Computed values

## Sr2Ta2O7 (Cmcm, no. 63)
DFT-HSE06 results
calculated bandgap energy: 4.39 eV
expt.: band gap 4.5 eV

## Zr5Si4 (R-3m, no. 166), +1.5% biaxial strain in the (0001) plane
SG4 results
average volume per atom: 19.7 Å³/atom

## BaSrCo2O6 (P4/mmm, no. 123), started as P4/m
AM05 results
remark: doubtful: it includes the strain energy of another functional's geometry
energy relative to the P4/mmm phase: 0.01 meV/atom

## Mg4Ta4FeRu3Ni4 (P-43m, no. 215)
DFT-r2SCAN results
N(E) within ~0.4 eV of EF: 0.629 states/eV per atom

## Cu2Ge2SSe3 (Cmmm, no. 65)
PET-MAD-S 1.6 (machine-learned potential) results
average volume per atom: 18.3 Å³/atom

## CFN (Imm2, no. 44)
HSE06+D3 results
remark: doubtful
average volume per atom: 17.1 Å³/atom

## MnPt7Si2 (I4/mmm, no. 139), -1% uniaxial strain along [001]
DFT-r2SCAN results
calculated bandgap energy: 0.00 eV

## NaCdCl3 (R-3, no. 148)
MACE-MPA-0 (machine-learned potential) results
lowest zone-center optical phonon frequency (negative if imaginary): 52.52 1/cm

## InGaSSe (R3m), +0.8% biaxial strain in the (0001) plane
DFT (LDA) results
strain-induced change in total energy: 1.037 meV/atom
direction-averaged in-plane stress σip (positive for tension): 0.835 GPa

## MnI3 (P63/mcm, no. 193), spins parallel
DFT (LDA) results
calculated bandgap energy: 0.00 eV

## Fe6PtNi (Fm-3m, no. 225), +1.5% biaxial strain in the (110) plane
DFT-PBEsol results
crystallographic density Dx: 10.32 g/cm3
nearest-neighbor distance averaged over all atoms: 2.536 angstrom
shortest Ni–neighbor distance in the first coordination shell: 2.536 angstrom
maximum first-shell bond length around nickel: 2.598 angstrom
relative change in the (110) interplanar spacing: -2.860 %

## Ba4CuAgAu2O8 (I4/mmm, no. 139), at 10 GPa
DFT-r2SCAN results
volumetric strain: -9.828 %

## Al3BAs4 (Cm, no. 8)
DFT-r2SCAN results
remark: doubtful: two programs disagree under PBEsol
average volume per atom: 20.5 Å³/atom

## In4Hf3PbTe4 (Pm)
rVV10 results
N(E) within ~0.4 eV of EF: 0.566 states/eV per atom

## Ba3GeBr2 (Immm, no. 71)
DFT-r2SCAN results
remark: doubtful: the gap is so narrow that the bands may be crossed or inverted
calculated Eg (direct): 0.092 eV

## FeMg6Ge2 (P-62m, no. 189), -4.5% biaxial strain in the (11-20) plane, other dimensions held
DFT-r2SCAN results
N(E) within ~0.2 eV of EF: 0.334 states/eV per atom
DOS spin polarization near EF: -16.01 %
maximum atom-resolved spin moment: 2.481 μB
direction-averaged in-plane stress σip (positive for tension): -7.976 GPa

## ordered ZnS0.6Se0.4 (R3m, no. 160), -2.25% uniaxial strain along [0001]
mBJ results
hole effective mass (harmonic mean over directions): 0.573 m_e

## Na2InGaS4 (Amm2, no. 38)
LAK results
electron effective mass: 0.26 m_e

## BaPd2S4 (P21/m), -0.8% biaxial strain in the (001) plane
DFT-PBEsol results
average volume per atom: 21.4 Å³/atom

## Ru2CoAgAl6 (Amm2, no. 38), at 20 GPa
DFT (LDA) results
calculated bandgap energy: 0.00 eV

## V2Cu (Fmmm, no. 69), +0.8% biaxial strain in the (001) plane
optB88-vdW results
N(E) within ~0.2 eV of EF: 0.847 states/eV per atom
mean magnitude of the group velocity on the Fermi surface: 3.345 10⁵ m/s

## PbGe3O8 (C2/m), +0.8% uniaxial strain along [010]
DFT-PBEsol results
calculated Eg (direct): 0.258 eV

## PbCO3 (R32, no. 155), on the lattice of BaCO3
vdW-DF-cx results
calculated Eg (direct): 3.092 eV
expt.: unstrained PbCO3 (Pnma): band gap 4.4 eV

## TiAs2O6F2 (P-3m1, no. 164), on the lattice of TiP2O6F2
HSE06+D3 results
calculated bandgap energy: 4.56 eV

## MnRh7 (Fm-3m, no. 225)
DFT-r2SCAN results
calculated bandgap energy: 0.00 eV

## Mo2SSe3 (P3m1), +3% biaxial strain in the (0001) plane, other dimensions held
rev-vdW-DF2 results
calculated Eg (direct): 0.877 eV

## trigonal BaSi2 (P-3m1, no. 164), +1.5% biaxial strain in the (11-20) plane
DFT-r2SCAN results
relative change in the (11-20) interplanar spacing: -0.681 %

## TiSn2Pt2Te10 (P3m1, no. 156)
PET-OMAD-S (machine-learned potential) results
remark: doubtful: it includes the strain energy of another functional's geometry
ΔEf: -0.31 eV/atom

## C2H8MgN2O4Te2 (P21/c, no. 14), at 8 GPa
r²SCAN+D3(BJ) results
average volume per atom: 10.5 Å³/atom

## RbICl2 (P63/mmc, no. 194)
DFT-PBEsol results
remark: without LO-TO splitting
highest-frequency Γ mode without LO–TO splitting: 284 1/cm

## Sc2VAsO8 (I-4, no. 82)
DFT-PBEsol results
electron effective mass: 3.35 m_e

## 10H-ZnS, +1.5% shear strain between [11-20] and [1-100]
Stillinger-Weber (force field) results
strain-induced change in total energy: 0.306 meV/atom
τ: 0.336 GPa